First-principles data

According to rev-vdW-DF2, a ferromagnetic Ni(111) slab with one P-for-Ni substitution 2.0 Å below the surface (remark: this method missed its lab check on pure metals) has an energy to replace one nickel atom with phosphorus, referred to gaseous PH3 less 3/2 H2 and to ferromagnetic solid nickel of -1.26 eV and a segregation energy ΔE_seg referenced to a like site 4.0 Å beneath the surface (negative values favour this site) of 0.01 eV.

At the r2SCAN+rVV10 on rescaled rev-vdW-DF2 geometries level, F_Ni in NiSi(111) (Ni/Si-terminated, site depth 4.0 Å) (lattice constants ordered b < a < c, fluorine displaced from the site upon relaxation) (remark: the same calculation in rev-vdW-DF2 missed its lab check on pure metals) shows a substitution energy with F referenced to HF(g) − ½ H2(g) and Ni to ferromagnetic bulk Ni of 3.26 eV.

At the RPBE on r2SCAN geometries level, Mo on Zr's site in amorphous ZrB2 (mean over sites) (remark: not checked against measurements; a learned potential made the glass) shows an E_sub with μ_Mo and μ_Zr set to the bulk elements of 1.06 eV.

According to rev-vdW-DF2, O_Mo defect 2.4 Å beneath the Si-terminated hexagonal MoSi2(10-11) surface (relaxed O position: off-site) (remark: this method missed its lab check on pure metals; metastable, as the impurity lies over 1 eV lower away from the site) has a substitution energy of O for Mo (O referenced to gas-phase H2O minus H2, Mo to solid Mo) of 2.39 eV and a segregation energy ΔE_seg referenced to a like site 4.6 Å beneath the surface (negative values favour this site) of -0.63 eV.